r2SCAN+U predicts that Mn2SnF6 (space group P-31m, trigonal) has a formation energy of -2.71 eV per atom.